At the DFT-PBEsol level, B2AsSb in R3m shows a θD from the mean sound velocity of 547.8 K.
At the HSE06+D3 level, tetragonal XeF₂ in I4/mmm (+1.5% [001] uniaxial strain) shows a volume of 23.2 Å³/atom.
According to DFT-PBEsol, monoclinic AuAg₄CuSn₄ intermetallic in Pm has a minimum distance from Au to its nearest neighbors of 2.757 Å and a maximum distance from Au to its first-shell neighbors of 3.118 Å.
According to DFT-PBEsol, LiYbAg2P2 in P-3m1 has a bulk elastic modulus of 82 GPa.